First-principles data

[PET-MAD-S 1.6+D3(BJ) (machine-learned potential)] Y2CBr2 (R-3m), +2.4% shear strain between [11-20] and [0001] (remark: without LO-TO splitting): highest optical phonon frequency at Γ = 501 1/cm
[PET-MAD-S 1.6 (machine-learned potential)] Pb6S3Se2Te (C2/m) (remark: without LO-TO splitting): highest optical phonon frequency at Γ = 183 1/cm
[PBEsol] YNi2In (R-3m) (remark: without LO-TO splitting): highest optical phonon frequency at Γ = 220 1/cm
[PBEsol] SrTe (P6_3/mmc), P = 3 GPa (remark: without LO-TO splitting): highest optical phonon frequency at Γ = 177 1/cm